| Compound | System | Functional | Remark | IR band strength gained per cell, quoted for a single line with the same peak height [km/mol] |
|---|---|---|---|---|
| amorphous SiO2 surface with 4.1 OH groups per nm² | gain peak (mostly the Si-C stretch of C bonded to two C and Si) in the infrared difference spectrum (after less before, reacting groups only, field normal to the surface, 20 cm-1 line width) of the step O-H* + SiPh(OMe)3 → O-SiPh(OMe)2* + MeOH, 1.5 nm² supercell | r²SCAN+rVV10 | not checked against measurements; one small patch, and a learned potential made the glass; the product may have lower forms | 14 |